Crystal, Method, Breaking Ti-N bond distance at the TS [angstrom], "Imaginary frequency of the transition state (magnitude, rigid slab) [1/cm]", q_Bader(ads) at the TS [e], Change in forward activation energy on including zero-point energy [eV]
reaction TiCpNCl* → TiCpCl* + N* on N/Ti-terminated TiN(100), rev-vdW-DF2, 2.94, 107, -0.62, -0.04